First-principles data

DD-PBE0 on HSE06 geometries predicts that the S–S complex (S_{O}–S_{O}) in monoclinic HfO2 (charge +1, spin 1/2, on the O site with 3 Hf at a mean 2.08 Å and the O site with 3 Hf at a mean 2.08 Å, about C1 symmetry, nucleus: S with 3 Hf at 2.42 to 2.60 Å, 1 S at 2.54 Å and 4 O at 2.60 to 2.78 Å, part of the defect and with the most spin) (remark: this charge is never the stable one) has a quadrupole coupling eQVzz/h of ³³S of -25.1 MHz and a net spin on the atom (in its Voronoi cell) of 0.470 electrons.
PBEsol on HSE06 geometries gives the S–vacancy complex (S_{O}–Vac_{O}) in wurtzite ZnO in P6_3mc, no. 186 (charge +1, spin 1/2, about Cs symmetry, nucleus: S with 4 Zn at 2.24 to 2.30 Å, part of the defect, 2.24 Å from the atom with the most spin) (remark: this charge is never the stable one) a quadrupole coupling eQVzz/h of ³³S of -5.99 MHz and a net spin on the atom (in its Voronoi cell) of 0.045 electrons.